Computed values

Crystal; System; Theory; Remark; Result
dysprosium-doped HfO2, monoclinic P21/c polymorph, 6.25% cation-site substitution, 1.56% of O sites vacant as compensation; zero stress, one Hf30Dy2O63 special quasirandom structure (SQS); r²SCAN; -; "mean static permittivity (at fixed strain) 17.4; lowest principal static permittivity (at fixed strain) 14.8; middle principal static permittivity (at fixed strain) 17.9; highest principal static permittivity (at fixed strain) 19.6"
Si-doped tetragonal Hf0.5Zr0.5O2 (P42/nmc) with 12.5% of the cation sites substituted; zero stress, one Hf14Zr14Si4O64 special quasirandom structure (SQS); GGA-PBEsol; "the same calculation in r2SCAN+rVV10 missed its lab check; the tetragonal cell is distorted, and is tetragonal only on average; the cell is held, and may deform if free"; "mean static permittivity (at fixed strain) 31.1; lowest principal static permittivity (at fixed strain) 20.7; middle principal static permittivity (at fixed strain) 35.1; highest principal static permittivity (at fixed strain) 37.5"
polar orthorhombic (Pca21) Hf0.75Zr0.25O2 with Sc on 6.25% of the cation sites and compensating vacancies on 1.56% of the O sites; stress-free, one quasi-random Hf23Zr7Sc2O63 cell; HSE06; -; "mean static permittivity (at fixed strain) 21.5; static permittivity along the long axis a (at fixed strain) 18.8; static permittivity along b (at fixed strain) 22.7; static permittivity along the polar axis c (at fixed strain) 22.9"
polar Pca2₁ phase of Hf0.5Zr0.5O2 with 6.25 cat.% Ga and 6.25 cat.% Ta; zero stress, one Hf14Zr14Ga2Ta2O64 special quasirandom structure (SQS); r²SCAN; -; "mean static permittivity (at fixed strain) 24.7; static permittivity along the long axis a (at fixed strain) 20.4; static permittivity along b (at fixed strain) 27.4; static permittivity along the polar axis c (at fixed strain) 26.4"
polar Pca2₁ phase of ZrO2 with 3.12 cat.% Sc and 3.12 cat.% Ta; zero stress, one Zr30ScTaO64 special quasirandom structure (SQS); HSE06; -; "mean static permittivity (at fixed strain) 24.9; static permittivity along the long axis a (at fixed strain) 21.1; static permittivity along b (at fixed strain) 27.0; static permittivity along the polar axis c (at fixed strain) 26.7"
polar orthorhombic (Pca21) Hf0.5Zr0.5O2 with Sn on 18.8% of the cation sites; zero stress, one Hf13Zr13Sn6O64 special quasirandom structure (SQS); GGA-PBEsol; -; "mean static permittivity (at fixed strain) 24.5; static permittivity along the long axis a (at fixed strain) 20.1; static permittivity along b (at fixed strain) 26.0; static permittivity along the polar axis c (at fixed strain) 27.5"
polar orthorhombic (Pca21) HfO2 with Gd on 6.25% of the cation sites and compensating vacancies on 1.56% of the O sites; (111) film at -3% biaxial strain, one quasi-random Hf30Gd2O63 cell; LDA; not checked against measurements; "mean static permittivity (at fixed strain) 21.0; static permittivity normal to the film (at fixed strain) 22.0; mean optical permittivity 5.14; static permittivity along the long axis a (at fixed strain) 18.2; static permittivity along b (at fixed strain) 22.0; static permittivity along the polar axis c (at fixed strain) 22.9"
TiO2:La (rutile, 4 La_Ti + 2 V_O in 8 f.u.); lowest arrangement found, stress-free, space group Cc, the ideal rutile cell's axes a ≤ b, single domain at 0 K and fixed strain; GGA-PBEsol; "the same calculation in r2SCAN+rVV10 missed its lab check; the rutile cell is probably only metastable; the rutile cell is partly reconstructed; undoped rutile TiO2 comes out much too soft"; "mean static permittivity 23.4; static permittivity along a 22.4; static permittivity along b 22.4; static permittivity along c 25.3"
silicon and titanium co-doped HfO2, monoclinic P21/c polymorph, 3.12% and 3.12% of cation sites respectively; zero stress, one Hf30SiTiO64 special quasirandom structure (SQS); LDA; -; "mean static permittivity (at fixed strain) 18.2; lowest principal static permittivity (at fixed strain) 15.0; middle principal static permittivity (at fixed strain) 18.5; highest principal static permittivity (at fixed strain) 21.1"
charge-compensated Gd-doped tetragonal Hf0.5Zr0.5O2 (P42/nmc) with Gd on 6.25% of cation sites and vacancies on 1.56% of O sites; lattice-matched to the polar phase's (001) plane under +1% biaxial strain, own minimum-energy orientation, cation disorder from a single Hf15Zr15Gd2O63 SQS; LDA; "the same calculation in r2SCAN+rVV10 missed its lab check; the tetragonal cell is distorted, and is tetragonal only on average"; "mean static permittivity (at fixed strain) 31.6; static permittivity normal to the film (at fixed strain, with its fourfold axis in the film's plane) 36.4; lowest principal static permittivity (at fixed strain) 21.8; middle principal static permittivity (at fixed strain) 36.0; highest principal static permittivity (at fixed strain) 37.0"
monoclinic (P21/c) HfO2 with Sr on 3.12% of the cation sites and compensating vacancies on 1.56% of the O sites; clamped to the polar phase's (001) plane at +3% biaxial strain, in its own lowest orientation, one quasi-random Hf31SrO63 cell; r²SCAN; not checked against measurements; "mean static permittivity (at fixed strain) 18.4; static permittivity normal to the film (at fixed strain, with its long axis in the film's plane and its twofold axis in the film's plane) 19.9; mean optical permittivity 4.48; lowest principal static permittivity (at fixed strain) 15.8; middle principal static permittivity (at fixed strain) 19.4; highest principal static permittivity (at fixed strain) 20.1"
rutile TiO2 with 1 Al_Ti and 1 H_i per 8-f.u. cell; RuO2-clamped (101) epitaxial film, most stable arrangement identified, space group P1, ideal rutile axis convention, fixed-strain monodomain values at 0 K; LDA; "the same calculation in r2SCAN+rVV10 missed its lab check; for one orientation of the dopants; undoped rutile TiO2 comes out much too soft"; "mean static permittivity 98.2; static permittivity normal to the film 115; static permittivity along a 112; static permittivity along b 72.8; static permittivity along c 110"
polar orthorhombic (Pca21) HfO2 with Al on 6.25% of the cation sites and compensating vacancies on 1.56% of the O sites; stress-free, one quasi-random Hf30Al2O63 cell; r2SCAN+rVV10; -; "mean static permittivity (at fixed strain) 23.1; static permittivity along the long axis a (at fixed strain) 19.1; static permittivity along b (at fixed strain) 23.3; static permittivity along the polar axis c (at fixed strain) 26.8"
rutile cell of 12 TiO2 formula units with 2 Ti replaced with Al and 1 O atom removed; lowest arrangement found, stress-free, space group Pm, the ideal rutile cell's axes a ≤ b, single domain at 0 K and fixed strain; GGA-PBEsol; "the same calculation in r2SCAN+rVV10 missed its lab check; a very soft mode makes the permittivity uncertain along one axis; the cell is polar, so this may be a frozen ferroelectric's response; undoped rutile TiO2 comes out much too soft"; "mean static permittivity 185; static permittivity along a 84.5; static permittivity along b 84.5; static permittivity along c 387"
Al-doped polar orthorhombic ZrO2 (Pca2₁) with Al on 6.25% of cation sites and charge-compensating vacancies on 1.56% of O sites; (111) film, in-plane biaxial strain +2%, a single quasi-random Zr30Al2O63 configuration; r2SCAN+rVV10; "not checked against measurements; the polar phase is strongly distorted"; "mean static permittivity (at fixed strain) 29.0; static permittivity normal to the film (at fixed strain) 30.6; mean optical permittivity 4.92; static permittivity along the long axis a (at fixed strain) 21.3; static permittivity along b (at fixed strain) 30.6; static permittivity along the polar axis c (at fixed strain) 35.2"
charge-compensated Sr-doped tetragonal Hf0.5Zr0.5O2 (P42/nmc) with Sr on 9.38% of cation sites and vacancies on 4.69% of O sites; zero stress, one Zr15Hf14Sr3O61 special quasirandom structure (SQS); r2SCAN+rVV10; "this method missed its lab check; the tetragonal cell is distorted, and is tetragonal only on average; the cell is held, and may deform if free; nearer to cubic than to tetragonal"; "mean static permittivity (at fixed strain) 40.0; lowest principal static permittivity (at fixed strain) 25.9; middle principal static permittivity (at fixed strain) 32.4; highest principal static permittivity (at fixed strain) 61.6"
oxygen-deficient ferroelectric o-phase ZrO2 (Pca2_1), uncompensated, O-site vacancy fraction 3.12%; (001) film, ε_biaxial = +2%, Zr32O62 per cell; r²SCAN; not checked against measurements; "mean static permittivity (at fixed strain) 28.2; static permittivity normal to the film (at fixed strain) 29.5; mean optical permittivity 5.49; static permittivity along the long axis a (at fixed strain) 23.4; static permittivity along b (at fixed strain) 31.9; static permittivity along the polar axis c (at fixed strain) 29.5"
rutile cell of 16 TiO2 formula units with 2 Ti replaced with La and 1 O atom removed; lowest-energy configuration found, relaxed to zero stress, space group P1, ideal rutile axes with a ≤ b, single domain at 0 K and constant strain; LDA; "the same calculation in r2SCAN+rVV10 missed its lab check; the rutile cell is partly reconstructed; the rutile cell can't hold a distortion that may lower it; the cell is polar, so this may be a frozen ferroelectric's response; undoped rutile TiO2 comes out much too soft"; "mean static permittivity 73.1; static permittivity along a 55.1; static permittivity along b 67.3; static permittivity along c 96.8"
4-formula-unit SrTiO3 perovskite supercell with 1 La substituted for Sr and 1 Al for Ti; lowest arrangement found, (110) film at -2% biaxial strain, space group Pm, pseudocubic axes a ≤ b, single domain at 0 K and fixed strain; GGA-PBEsol; "the same calculation in r2SCAN+rVV10 missed its lab check; for one orientation of the dopants; the cell is polar, so this may be a frozen ferroelectric's response; its symmetry isn't settled; omits the quantum motion that keeps real SrTiO3 non-polar"; "mean static permittivity 76.8; static permittivity normal to the film 80.8; static permittivity along a 92.8; static permittivity along b 92.8; static permittivity along c 44.7"
monoclinic P21/c phase of Hf0.5Zr0.5O2 with 6.25 cat.% La, a compensating O-vacancy site fraction of 1.56% and an uncompensated one of 3.12%; zero stress, one Hf15Zr15La2O61 special quasirandom structure (SQS); r2SCAN+rVV10; not checked against measurements; "mean static permittivity (at fixed strain) 19.8; mean optical permittivity 5.31; lowest principal static permittivity (at fixed strain) 16.4; middle principal static permittivity (at fixed strain) 20.4; highest principal static permittivity (at fixed strain) 22.5"
magnesium-doped HfO2, monoclinic P21/c polymorph, 3.12% cation-site substitution, 1.56% of O sites vacant as compensation; lattice-matched to the polar phase's (111) plane under -3% biaxial strain, own minimum-energy orientation, cation disorder from a single Hf31MgO63 SQS; r2SCAN+rVV10; "not checked against measurements; the monoclinic phase is strongly distorted"; "mean static permittivity (at fixed strain) 19.7; static permittivity normal to the film (at fixed strain, with its long axis at about 55° to the film's normal, its twofold axis at about 55° to the film's normal and the normal within its acute angle) 19.3; mean optical permittivity 4.52; lowest principal static permittivity (at fixed strain) 15.1; middle principal static permittivity (at fixed strain) 19.0; highest principal static permittivity (at fixed strain) 25.1"
charge-compensated Gd-doped tetragonal Hf0.5Zr0.5O2 (P42/nmc) with Gd on 12.5% of cation sites and vacancies on 3.12% of O sites; lattice-matched to the polar phase's (111) plane under +2% biaxial strain, own minimum-energy orientation, cation disorder from a single Hf14Zr14Gd4O62 SQS; LDA; "the same calculation in r2SCAN+rVV10 missed its lab check; the tetragonal cell is distorted, and is tetragonal only on average; linear only in small fields"; "mean static permittivity (at fixed strain) 35.9; static permittivity normal to the film (at fixed strain, with its fourfold axis at about 55° to the film's normal) 27.3; lowest principal static permittivity (at fixed strain) 26.4; middle principal static permittivity (at fixed strain) 35.4; highest principal static permittivity (at fixed strain) 45.8"
polar orthorhombic (Pca21) Hf0.5Zr0.5O2 with Ce on 6.25% of the cation sites; (111) film, in-plane biaxial strain +1%, a single quasi-random Hf15Zr15Ce2O64 configuration; LDA; not checked against measurements; "mean static permittivity (at fixed strain) 25.0; static permittivity normal to the film (at fixed strain) 24.4; mean optical permittivity 5.50; static permittivity along the long axis a (at fixed strain) 21.8; static permittivity along b (at fixed strain) 27.3; static permittivity along the polar axis c (at fixed strain) 26.0"
gadolinium-doped ZrO2, monoclinic P21/c polymorph, 6.25% cation-site substitution, 1.56% of O sites vacant as compensation; lattice-matched to the polar phase's (111) plane under +1% biaxial strain, own minimum-energy orientation, cation disorder from a single Zr30Gd2O63 SQS; LDA; not checked against measurements; "mean static permittivity (at fixed strain) 20.6; static permittivity normal to the film (at fixed strain, with its long axis at about 55° to the film's normal, its twofold axis at about 55° to the film's normal and the normal within its obtuse angle) 21.3; mean optical permittivity 5.41; lowest principal static permittivity (at fixed strain) 18.6; middle principal static permittivity (at fixed strain) 21.0; highest principal static permittivity (at fixed strain) 22.2"
6.25 cat.% Ce-doped tetragonal HfO2 (P42/nmc), dopants filling adjacent cation planes in turn normal to the polar-phase c axis; unstrained Hf30Ce2O64 supercell; r2SCAN+rVV10; "this method missed its lab check; functionals disagree widely"; "mean static permittivity (at fixed strain) 76.2; lowest principal static permittivity (at fixed strain) 18.2; middle principal static permittivity (at fixed strain) 101.1; highest principal static permittivity (at fixed strain) 109.2"
a (110) superlattice of rock-salt MgO and BeO; 7 and 1 cation planes in turn, stress-free, space group Pm, pseudocubic axes a ≤ b, single domain at 0 K and fixed strain; GGA-PBEsol; "not checked against measurements; r2SCAN+rVV10 misses the rise in permittivity seen in real (Be,Mg)O films"; "mean static permittivity 9.93; static permittivity normal to the layers 9.45; static permittivity along a 9.71; static permittivity along b 9.71; static permittivity along c 10.4"
polar orthorhombic (Pca21) ZrO2 with Y on 6.25% of the cation sites and compensating vacancies on 1.56% of the O sites; (001) film at -2% biaxial strain, one quasi-random Zr30Y2O63 cell; GGA-PBEsol; not checked against measurements; "mean static permittivity (at fixed strain) 25.2; static permittivity normal to the film (at fixed strain) 29.0; mean optical permittivity 5.43; static permittivity along the long axis a (at fixed strain) 21.0; static permittivity along b (at fixed strain) 25.7; static permittivity along the polar axis c (at fixed strain) 29.0"
lanthanum and niobium co-doped ZrO2, monoclinic P21/c polymorph, 6.25% and 6.25% of cation sites respectively; lattice-matched to the polar phase's (001) plane under -2% biaxial strain, own minimum-energy orientation, cation disorder from a single Zr28La2Nb2O64 SQS; GGA-PBEsol; not checked against measurements; "mean static permittivity (at fixed strain) 21.6; static permittivity normal to the film (at fixed strain, with its long axis along the film's normal and its twofold axis in the film's plane) 17.7; mean optical permittivity 5.40; lowest principal static permittivity (at fixed strain) 17.6; middle principal static permittivity (at fixed strain) 22.5; highest principal static permittivity (at fixed strain) 24.9"
polar orthorhombic (Pca21) Hf0.5Zr0.5O2 with Y on 6.25% of the cation sites, compensating vacancies on 1.56% of the O sites and uncompensated vacancies on 3.12% of the O sites; stress-free, one quasi-random Hf15Zr15Y2O61 cell; HSE06; not checked against measurements; "mean static permittivity (at fixed strain) 23.2; mean optical permittivity 4.83; static permittivity along the long axis a (at fixed strain) 19.8; static permittivity along b (at fixed strain) 24.2; static permittivity along the polar axis c (at fixed strain) 25.6"
Mg-doped polar orthorhombic HfO2 (Pca2₁) with Mg on 6.25% of cation sites and charge-compensating vacancies on 3.12% of O sites; (001) film, in-plane biaxial strain +2%, a single quasi-random Hf30Mg2O62 configuration; r2SCAN+rVV10; not checked against measurements; "mean static permittivity (at fixed strain) 22.5; static permittivity normal to the film (at fixed strain) 23.5; mean optical permittivity 4.58; static permittivity along the long axis a (at fixed strain) 19.6; static permittivity along b (at fixed strain) 24.5; static permittivity along the polar axis c (at fixed strain) 23.5"
charge-compensated Sr-doped tetragonal Hf0.5Zr0.5O2 (P42/nmc) with Sr on 6.25% of cation sites and vacancies on 3.12% of O sites; lattice-matched to the polar phase's (111) plane under -2% biaxial strain, own minimum-energy orientation, cation disorder from a single Hf15Zr15Sr2O62 SQS; LDA; "the same calculation in r2SCAN+rVV10 missed its lab check; the tetragonal cell is distorted, and is tetragonal only on average"; "mean static permittivity (at fixed strain) 27.3; static permittivity normal to the film (at fixed strain, with its fourfold axis at about 55° to the film's normal) 29.6; lowest principal static permittivity (at fixed strain) 25.7; middle principal static permittivity (at fixed strain) 26.7; highest principal static permittivity (at fixed strain) 29.6"
Ti-substituted ZrO2 (monoclinic, P21/c) with a Ti cation fraction of 12.5%; lattice-matched to the polar phase's (001) plane under -2% biaxial strain, own minimum-energy orientation, cation disorder from a single Zr28Ti4O64 SQS; GGA-PBEsol; not checked against measurements; "mean static permittivity (at fixed strain) 21.9; static permittivity normal to the film (at fixed strain, with its long axis along the film's normal and its twofold axis in the film's plane) 17.5; mean optical permittivity 5.60; lowest principal static permittivity (at fixed strain) 17.2; middle principal static permittivity (at fixed strain) 23.8; highest principal static permittivity (at fixed strain) 24.6"